Computed values

crystal	space group	functional	remark	result
rhombohedral O₁₂WY₆	R3̄	r²SCAN	-	percent change in lattice parameter a per 1% change in volume 0.34; % change in c per 1% change in cell volume 0.33
hexagonal GaSnSr	P6₃/mmc	r²SCAN	-	percent change in lattice parameter a per 1% change in volume 0.21; % change in c per 1% change in cell volume 0.58
SrCa(O2)2	C2	r²SCAN	-	percent change in lattice parameter a per 1% change in volume 0.16; per cent change in b-axis length for a unit-cell volume change of 1 per cent 0.47; % change in c per 1% change in cell volume 0.26
rhombohedral AuCsF₆	R3̄	r²SCAN	-	percent change in lattice parameter a per 1% change in volume 0.34; % change in c per 1% change in cell volume 0.33
ζ-Mn₂N	-	r²SCAN	In frozen waves, with the same functional and other k-points, the mode nearest to the one at 492 cm⁻¹ lies at 472, so that frequency is doubtful; In frozen waves, with the same functional and other k-points, the mode nearest to the one at 493 cm⁻¹ lies at 472, so that frequency is doubtful; In frozen waves, with the same functional and other k-points, the mode nearest to the one at 504 cm⁻¹ lies at 472, so that frequency is doubtful; In frozen waves, with the same functional and other k-points, the mode nearest to the one at 513 cm⁻¹ lies at 538, so that frequency is doubtful	percent change in lattice parameter a per 1% change in volume 0.34; per cent change in b-axis length for a unit-cell volume change of 1 per cent 0.30; % change in c per 1% change in cell volume 0.36
CaFe3O(PO4)3	P21/m	r²SCAN+U	-	percent change in lattice parameter a per 1% change in volume 0.54; per cent change in b-axis length for a unit-cell volume change of 1 per cent 0.18; % change in c per 1% change in cell volume 0.27
tetragonal Cd₂SeTe	P4̄m2	r²SCAN+rVV10	-	percent change in lattice parameter a per 1% change in volume 0.32; % change in c per 1% change in cell volume 0.35
tetragonal Br₆K₂Sn	P4/mnc	r²SCAN+rVV10	-	percent change in lattice parameter a per 1% change in volume 0.39; % change in c per 1% change in cell volume 0.23
Zr5Si4	P41212	r²SCAN	-	percent change in lattice parameter a per 1% change in volume 0.32; % change in c per 1% change in cell volume 0.37
orthorhombic Nb₂O₇Sr₂	Cmcm	r²SCAN	-	percent change in lattice parameter a per 1% change in volume 0.16; per cent change in b-axis length for a unit-cell volume change of 1 per cent 0.54; % change in c per 1% change in cell volume 0.30
orthorhombic Al₂Ca₅N₈Si₂	Pbcn	r²SCAN	-	percent change in lattice parameter a per 1% change in volume 0.37; per cent change in b-axis length for a unit-cell volume change of 1 per cent 0.31; % change in c per 1% change in cell volume 0.33
InCl	Cmcm	r²SCAN+rVV10	-	percent change in lattice parameter a per 1% change in volume 0.55; per cent change in b-axis length for a unit-cell volume change of 1 per cent 0.38; % change in c per 1% change in cell volume 0.07